compound & symmetry & method & average nearest-neighbor distance around Li (CN = 6) [Å] \\
\hline
Na2LiAg2F5 & Imm2, orthorhombic & PBE & 2.252 \\